First-principles data

Compound; Space group; Case; Theory; Remark; Result
HfSSe; -; neutral Hf vacancy (next to 4 S and 2 Se) in a sheet, 36-atom cell, from the pure elements; AM05; doubtful: it includes the strain energy of another functional's geometry; E_f 8.2 eV
NbTi₃Si₄; Pmmm, orthorhombic; neutral titanium on the niobium site, +1% biaxial epitaxial strain on (001) (ordered-phase indexing), 32-atom simulation cell; DFT (PBEsol); -; density of states within about 0.4 eV of the Fermi energy 0.625 states/eV per atom
Al₃InSb₃As; R3m, rhombohedral; -; DFT (PBEsol); doubtful; "⟨ε∞⟩ 13.47; static refractive index n(0) averaged over directions 3.671"
MgIn3Pt4Zn4; Pmm2; -; DFT (PBEsol); -; mean atomic volume 16 Å3/atom
SnGeSiN₄; Pm, monoclinic; neutral silicon on the tin site (site 1 of 2), vs. pure elements, 28 atoms/cell; DFT (r2SCAN); -; E_f -4.2 eV
ScInSi₂O₇; C2, monoclinic; nitrogen at the oxygen position (site 3 of 4), with 14.3% nitrogen; vdW-DF; -; "net μ_spin per cell 1 Bohr magnetons; maximum site-projected spin moment 0.756 Bohr magnetons"
delafossite CuInO₂(112̄0) slab; R3̄m, rhombohedral; 8.4 Å thin film; hybrid DFT (HSE06); -; ionisation energy 5.2 eV
ordered Mg₀.₅Cd₀.₅Te; P3m1, trigonal; -; DFT (PBEsol); -; mean atomic volume 34 Å3/atom
natrotantite (Na₂Ta₄O₁₁); -; lithium at the sodium position, 1 out of 4; DFT (r2SCAN); -; "lattice parameter a 6.225 Å; c-axis length 36.72 Å; average distance from the impurity site to the 7 nearest atoms 2.541 Å; relative change in volume per atom 0.069 %"
PdP₂(001) slab; C2/c, monoclinic; 7.5 Å thin film; DFT (PBEsol); -; work function Φ 5.0 eV
Cd₃Mg₃S₄Se₂; P3m1, trigonal; -; SevenNet-0 (machine-learned potential); -; formation energy -1.0 eV atom⁻¹
K₂MgMnF₆(110) slab; C2/m, monoclinic; 12.4 Å thin film; DFT (r2SCAN); -; magnetization M 0.5 Bohr magnetons per atom